Simulation summary

Task: estimate the r2SCAN result for CoPtGe₂ in #26.
Answer: DOS(EF) (with SOC) 0.17 per eV per atom

Q: What does HSE06 give for C₁₈H₁₂Br₅Fe₂N₆S₆ in #146?
A: The theoretical Eg is 2.41 eV.